## ionizing collision of an electron with a free CHBr2 molecule producing CHBr + Br⁺ + 2e
CCSD(T)//ωB97X-D3(BJ) results
remark: not checked against measurements; a ground state's spin is unsure; spin-contaminated
thermochemical threshold energy at 0 K: 14.62 eV

## beta-Mn-type Mo3Al2C, r2SCAN structure
HSE06 + Boltzmann transport with a constant mean free path results
remark: the same calculation in r2SCAN missed its lab check
apparent carrier density from the size of the mean Hall coefficient at 295 K: 0.615 ×10²² cm⁻³
Hall mobility at 295 K per nm of mean free path: 4.35 cm²/(V s)

## bare wurtzite ZnO(10-10), N atom (in C9H24HfN3; bonded to 2 C and Hf) of the adsorbed product of the step Hf(NEtMe)4 → Hf(NEtMe)3* + NEtMe*, coverage 0.75 per nm²
PBEsol ΔSCF on r2SCAN+rVV10 geometries results
remark: its lab check passed, but had no case like this; the product may have lower forms
core-level N 1s binding energy (from the vacuum level of the adsorbate-free surface, calibrated to one measured line): 402.98 eV

## SiC (F-43m), antiphase boundary on (110), after sliding sideways from the ideal structure, with 2×10²⁰ free electrons per cm³
DFT (r2SCAN) results
remark: not checked against measurements
fault energy: 2267 mJ/m²